Computed values

We ran PBEsol on Rb2Li3I5 (space group C2/m) and found that its average distance between Rb and its 7 nearest neighbours is 3.677 Å.